compound, case, theory, remark, result
Ru(0001) with one hcp-bound O atom per four top-layer Ru atoms (2×2 periodicity), "surface Ru atom (bonded to H, O and 9 Ru, and to N of the adsorbate; 0.9 Å below the adsorbate-free surface's top heavy atom) beside the adsorbed product of the step NH3 → NH2* + H* (NH3 dissociates at a bond to H), at a coverage of 0.99/nm²", PBEsol ΔSCF on r2SCAN+rVV10 geometries, the product may have lower forms, binding energy E_b of the ruthenium 3d5/2 level with respect to the Fermi energy after calibration to one experimental line 280.20 eV; XPS chemical shift of Ru 3d5/2 from the substrate component 0.21 eV
bare RuAl (110) substrate, "surface Ru atom (bonded to 6 Al and 4 Ru, and to C of the adsorbate; 0.1 Å above the adsorbate-free surface's top heavy atom; Ru-Al 2.54 to 2.64 Å, Ru-Ru 2.92 to 3.11 Å, Ru-adsorbate C 2.29 Å) beside reacted W(CO)6 (split into C4O4W (on Al and Ru) and 2 × CO (on Ru)), at a coverage of 1.00/nm²", RPBE ΔSCF on r2SCAN+rVV10 geometries, "its lab check passed, but had no case like this; its calibration, in a metal, may not carry over; other products may be lower", binding energy E_b of the ruthenium 3d5/2 level with respect to the Fermi energy after calibration to one experimental line 278.63 eV